Computed values

compound	space group	system	theory	remark	result
TlSe-type thallium indium disulfide(100) surface	-	11.6 Å slab	r²SCAN	-	average nearest-neighbor distance 2.695 Å; slab thickness d between the centres of the outermost atoms 10.33 Å; minimum interatomic distance 2.468 Å
zinc-blende tin carbide(110) surface	-	3.6-Å-thick slab passivated with hydrogen	GGA-PBE	-	E$_{vac}$ − E$_{CBM}$ 1.69 eV
orthorhombic Li$_{2}$N$_{2}$PbSr	Fmmm	-	vdW-DF-C09	doubtful: the cell and its end members may not have kept one structure	mixing enthalpy with respect to P42/mmc LiSrN and P42/mmc LiPbN -20.71 meV atom⁻¹
tetragonal N$_{2}$TiZr(110) surface	P4/mmm	4.4 Å slab	GGA-PBE	doubtful: it includes the strain energy of another functional's geometry	surface energy γ 1.24 J m⁻²